DFT results

formula; space group; system; method; remark; Ir impurity formation energy, referenced to bulk Ir and bulk V [eV]
hexagonal vanadium nitride; P-6m2; Ir dopant on a vanadium site; optB86b-vdW on r2SCAN geometries; not checked against measurements; 5.05